Computed values

monoclinic Sn(BF₄)₂ (tin(II) tetrafluoroborate) (C2/m, monoclinic)
functional: DFT-HSE06
calculated bandgap energy: 6.33 eV

hexagonal Sn₃RhNi₂Sc₃ (P6̄2m, hexagonal)
functional: DFT-r2SCAN
plasma frequency ωp: 2.96 eV
rms band velocity at the Fermi level: 4.10 ×10⁵ m/s
ρ0 × λ: 24.1 ×10⁻¹⁶ Ω m²
minimum plasma frequency: 1.22 eV
largest principal plasma frequency: 4.83 eV
figure of merit ρλ along the optimal transport axis: 9.45 ×10⁻¹⁶ Ω m²

PtAgSn2 (P-3m1)
functional: DFT-r2SCAN
calculated bandgap energy: 0.00 eV

B1 neodymium monosulfide
functional: DFT-r2SCAN
Nd 5d PDOS at EF (states/eV/Nd atom): 0.75
S 3p PDOS at EF (states/eV/S atom): 0.083

triclinic C₁₀H₈MnN₁₄ (P1̄, triclinic)
functional: DFT-HSE06
calculated bandgap energy: 2.84 eV

monoclinic Zn₇Au₄Y₃ (C2/m, monoclinic)
functional: DFT-r2SCAN
density of electronic states at εF: 0.43 per eV per atom

monoclinic C₁₀H₁₀Li₂O₈S₂ (P2₁/c, monoclinic)
functional: r2SCAN+rVV10 shifted to the HSE06 gap
zero-frequency electronic refractive index: 1.75
ε∞: 3.05
optical constant n at 589 nm: 1.80
birefringence Δn at long wavelengths: 0.250
optical birefringence at 589 nm: 0.298
Abbe number (νd): 17

cubic Pd₃Se₄ (Fd3̄m, cubic)
functional: DFT-r2SCAN
average QTAIM atomic volume of Pd: 18.0 Å^3
average QTAIM atomic volume of Se: 23.2 Å^3